Simulation summary

formula	system	theory	remark	arithmetic mean of the Voigt and Reuss bulk moduli [GPa]	Hill shear modulus, GH [GPa]
polar orthorhombic (Pca21) HfO2 with La on 6.25% of the cation sites, Gd on 6.25% of the cation sites and compensating vacancies on 3.12% of the O sites	stress-free, one quasi-random Hf28La2Gd2O62 cell	r2SCAN+rVV10	not checked against measurements	216	90
polar orthorhombic (Pca21) HfO2 with Mg on 6.25% of the cation sites and Ta on 12.5% of the cation sites	stress-free, one quasi-random Hf26Ta4Mg2O64 cell	HSE06	not checked against measurements	195	109
oxygen-deficient ferroelectric o-phase Hf0.75Zr0.25O2 (Pca2_1), uncompensated, O-site vacancy fraction 3.12%	zero pressure, one Hf24Zr8O62 SQS	HSE06	not checked against measurements	211	113
polar orthorhombic (Pca21) ZrO2 with Sn on 3.12% of the cation sites and uncompensated vacancies on 3.12% of the O sites	stress-free, one quasi-random Zr31SnO62 cell	r2SCAN+rVV10	not checked against measurements	192	100